Calculated properties

According to LAK on r²SCAN geometries, an O atom (bonded to 1 In and 2 Ga; to 2 In and 2 Ga without the defect; 3.87 Å from the defect) at interstitial H (charge -1; as a hydroxyl; nearest metals Ga at 2.4 Å, Ga at 2.4 Å, In at 2.6 Å, In at 2.7 Å and In at 2.9 Å) in amorphous InGaZnO4 (cooled at 3 K/ps) (remark: such values missed their lab check; a learned potential made the glass; metals trap two of the electrons, and in HSE06 such forms are almost never as stable as charge +1) has a ¹⁷O NMR quadrupolar coupling parameter C_Q of -4.44 MHz.